Computed values

compound; symmetry; method; result
Er2Mn3Si5; P4/mnc; r²SCAN; "⟨q_Bader⟩(Er) 1.54 e; ⟨q_Bader⟩(Mn) 0.11 e; ⟨q_Bader⟩(Si) -0.68 e"
tetragonal Fe6IrGe; P4/mmm; r²SCAN; "⟨q_Bader⟩(Fe) 0.27 e; ⟨q_Bader⟩(Ir) -1.20 e; ⟨q_Bader⟩(Ge) -0.44 e"